Within SevenNet-l3i5+D3(BJ) (machine-learned potential), GaNaSbH (P3m1, trigonal) is found to have a Voigt–Reuss–Hill shear modulus of 11.95 GPa, an E_Hill of 31.60 GPa, an elastic constant C11 of 54.17 GPa, an elastic constant C12 of 30.16 GPa, an elastic constant C13 of 18.94 GPa and an elastic constant C33 of 34.34 GPa.
ZnAg2MgBa (Imm2, orthorhombic) was studied in PET-MAD-S 1.6 (machine-learned potential), where its formation energy per atom equals -0.19 eV per atom.